| compound | space group | case | functional | V/N [Å³ per atom] |
|---|---|---|---|---|
| Hf3ZrBi2As2 | P3m1 | - | HSEsol | 22 |
| CCoPdY₂ | P4/mmm | under biaxial strain of -1% in the (001) plane | BEEF-vdW | 18 |